Computed values

Zr3Ga in No. 82 / DFT (r2SCAN) (remark: the magnetic order is undecided) / largest atomic moment: 0.17 μB / magnetisation: 0.08 T / size of the spin polarisation at Fermi level: 14 % / lead of parallel spins over the best other order: 2.2 meV per magnetic atom
beta1-trinickel silicide / DFT (PBE) / density: 7.87 g/cm³ / energy above competing phases: -20 meV/atom / cohesive energy: 5.16 eV/atom / states at Fermi level: 0.51 per eV per atom; vs experiment: density = 7.9 g/cm³ (cubic)
Sn3Se2Br2 in No. 12 / r²SCAN+rVV10 / formation energy: -0.6 eV per atom
Zr7ZnP8 in Fm-3m / DFT (r2SCAN) / redness a* less yellowness b*: -5
half-Heusler ZrPtSn, temperature: 300 / Boltzmann equation in PET-MAD (on a structure that the potential relaxed and DFT didn't) / free path beyond which half of the heat is carried at 300 K by the Boltzmann equation in a learned potential: 50.5 nm
AgTmGe2Se4 in No. 8 / r²SCAN+rVV10 / volume: 23 Å³ per atom
Heusler Ni2ZrIn in Fm-3m / DFT (r2SCAN) / phonon-limited resistivity at 300 K: 45 μΩ cm
Na8PdBi7Sb2 in No. 6, wavelength: 633, thickness: 10 / r²SCAN+rVV10, from the optical spectrum / plasma energy of the free electrons: 6.14 eV
MgGa3Ge in P4/nmm / DFT (r2SCAN) / width of the hyperbolic range of photon energy: 0.18 eV / chroma C*: 1 / lightness L*: 92 / redness a*: 0.00 / yellowness b*: -1 / least plasma energy over polarisations: 3.45 eV
Th3P4-type Th3As4 / PBEsol, quasi-harmonic to first order / mean linear thermal expansion at 300 K by PBEsol: 8.4 10⁻⁶/K / mean linear thermal expansion from 300 to 1000 K by PBEsol: 8.6 10⁻⁶/K / mean Grüneisen parameter at 300 K by PBEsol: 1.61 / thermal pressure coefficient at 300 K by PBEsol: 2.66 MPa/K
Ra2PdZrO6 in No. 225 / DFT (r2SCAN) / static dielectric constant: 28
Na4BN2(N3) in No. 10 / DFT (r2SCAN) (remark: without LO-TO splitting) / highest zone-center phonon: 2157 cm⁻¹
TlPSe2S in No. 71 / r²SCAN+rVV10 / magnetic moment: 0.0 μB per atom
Cs7S4I8 in No. 21, gap: own, wavelength: 589, thickness: 500 / r²SCAN+rVV10 with independent particles and r²SCAN+rVV10's gap, at long wavelengths / long-wave refractive index by independent particles: 1.98 / long-wave birefringence by independent particles: 0.285
β-zirconium diiodide / vdW-DF3-opt2 / magnetic moment: 0.0 μB per atom
CsTl3Te2 in P3m1 / r²SCAN+rVV10 / volume: 39 Å³ per atom
CaCu2Te2 in No. 164 / r²SCAN+rVV10 / magnetic moment: 0.0 μB per atom
D023 hafnium trialuminide / r²SCAN+rVV10 / density: 6.42 g/cm³ / energy above competing phases: -54 meV/atom / cohesive energy: 4.92 eV/atom / states at Fermi level: 0.26 per eV per atom; vs experiment: density = 6.31 g/cm³ (X-ray)
NbO(PO4) in P4/n / r²SCAN+rVV10 with independent particles and HSE06's gap, at 589 nm / birefringence at 589 nm, if that lies below the direct gap: 0.108 / refractive index at 589 nm, if that lies below the direct gap: 1.99
KMgHF2 in P4/mmm / hybrid DFT (HSE06) / computed band gap: 7.3 eV
OsP3 in No. 2 / DFT (r2SCAN) / magnetic moment: 0.0 μB per atom
Sc2Ir2CdSb2 in No. 115 / r²SCAN+rVV10 / volume: 19 Å³ per atom
Li3BaHg2 in No. 191, wavelength: 555, thickness: 10 / PBEsol, for the best-conducting or the mean polarisation / energy of the lowest plasmon for the best-conducting or the mean polarisation: 4.14 eV
CeGeO4 in I41/amd / r²SCAN+rVV10 / density: 5.69 g/cm³ / energy above competing phases: 63 meV/atom / cohesive energy: 6.07 eV/atom